Calculated properties

According to r2SCAN+rVV10, BaCeAgS3 (space group Cmcm) has a net magnetic moment μ of 0.0 Bohr magnetons per atom.

According to r2SCAN, AcUPO$_{2}$ (space group #63) has a net magnetic moment μ of 0.0 Bohr magnetons per atom.

At the r2SCAN+rVV10 level, C$_{17}$H$_{11}$Cl$_{2}$CuHgN$_{5}$ (space group #2) shows a net magnetic moment μ of 0.0 Bohr magnetons per atom.

At the r2SCAN level, MnFeCo$_{2}$ intermetallic (space group #44) shows a net magnetic moment μ of 2.5 Bohr magnetons per atom.

At the r2SCAN level, RhRuF$_{6}$ (rhodium ruthenium fluoride) (space group #148) shows a net magnetic moment μ of 0.0 Bohr magnetons per atom.

At the r2SCAN level, Zr$_{3}$MnRh$_{2}$ intermetallic (space group #65) shows a net magnetic moment μ of 0.4 Bohr magnetons per atom.

At the r2SCAN level, V$_{6}$Cr$_{5}$Mn intermetallic (space group #71) shows a net magnetic moment μ of 0.3 Bohr magnetons per atom.

At the r2SCAN level, BiNiIO$_{6}$ (space group #163) shows a net magnetic moment μ of 0.0 Bohr magnetons per atom.

According to r2SCAN+U, KMnCl$_{2}$F (space group #123) has a net magnetic moment μ of 0.0 Bohr magnetons per atom.

At the r2SCAN+rVV10 level, IrV3Te8 (space group C2/m) shows a net magnetic moment μ of 0.0 Bohr magnetons per atom.

According to r2SCAN+rVV10, Gd$_{2}$ZnSb$_{4}$ (gadolinium zinc antimonide) (space group #115) has a net magnetic moment μ of 0.0 Bohr magnetons per atom.

At the r2SCAN level, V4NiRu5 (space group P4/mmm) shows a net magnetic moment μ of 0.1 Bohr magnetons per atom.

According to r2SCAN, Ti$_{3}$Cr$_{2}$Si$_{3}$ (titanium chromium silicide) (space group #193) has a net magnetic moment μ of 0.0 Bohr magnetons per atom.

According to r2SCAN, MnScN$_{2}$ (manganese scandium nitride) (space group #12) has a net magnetic moment μ of 0.0 Bohr magnetons per atom.

At the r2SCAN+U level, Mg3Fe2Si3O12 (space group Ia-3d) shows a net magnetic moment μ of 0.0 Bohr magnetons per atom.

At the r2SCAN level, Sr$_{2}$AlTiS$_{5}$ (strontium aluminum titanium sulfide) (space group #36) shows a net magnetic moment μ of 0.0 Bohr magnetons per atom.

According to r2SCAN, Ni4PdPt (space group F-43m) has a net magnetic moment μ of 0.5 Bohr magnetons per atom.

At the r2SCAN+U+rVV10 level, CsSrMnBr$_{5}$ (cesium strontium manganese bromide) (space group #15) shows a net magnetic moment μ of 0.6 Bohr magnetons per atom.

At the r2SCAN+rVV10 level, Rb$_{3}$Np$_{2}$PuS$_{6}$ (rubidium neptunium plutonium sulfide) (space group #12) shows a net magnetic moment μ of 1.1 Bohr magnetons per atom.

According to r2SCAN, Na$_{3}$Np$_{3}$ZrS$_{8}$ (sodium neptunium zirconium sulfide) (space group #166) has a net magnetic moment μ of 0.8 Bohr magnetons per atom.

At the r2SCAN level, V$_{5}$P$_{3}$N (space group #193) shows a net magnetic moment μ of 0.0 Bohr magnetons per atom.

At the r2SCAN level, Nb$_{4}$Mn$_{2}$Si$_{5}$ (niobium manganese silicide) (space group #72) shows a net magnetic moment μ of 0.0 Bohr magnetons per atom.

According to r2SCAN, Y2Co3NiP4 (space group P-4m2) has a net magnetic moment μ of 0.0 Bohr magnetons per atom.

At the r2SCAN level, VCr$_{5}$Si$_{2}$ (vanadium chromium silicide) (space group #115) shows a net magnetic moment μ of 0.0 Bohr magnetons per atom.

According to r2SCAN+U, Fr$_{2}$V$_{3}$O$_{8}$ (francium vanadium oxide) (space group #100) has a net magnetic moment μ of 0.1 Bohr magnetons per atom.

According to r2SCAN+U, Cs2UI5Br (space group Cm) has a net magnetic moment μ of 0.0 Bohr magnetons per atom.

At the r2SCAN+rVV10 level, Tl3Y3UTe8 (space group R-3m) shows a net magnetic moment μ of 0.1 Bohr magnetons per atom.

According to r2SCAN, Sr$_{2}$PdAgN (strontium palladium silver nitride) (space group #123) has a net magnetic moment μ of 0.0 Bohr magnetons per atom.

According to r2SCAN+U+rVV10, Na$_{2}$LiCuBr$_{5}$ (sodium lithium copper bromide) (space group #36) has a net magnetic moment μ of 0.0 Bohr magnetons per atom.

At the r2SCAN level, MgCoSn intermetallic (space group #129) shows a net magnetic moment μ of 0.0 Bohr magnetons per atom.

At the r2SCAN level, Sc$_{6}$NiRh intermetallic (space group #139) shows a net magnetic moment μ of 0.5 Bohr magnetons per atom.

According to r2SCAN+rVV10, CsGd$_{2}$Ag$_{3}$Se$_{5}$ (cesium gadolinium silver selenide) (space group #63) has a net magnetic moment μ of 0.0 Bohr magnetons per atom.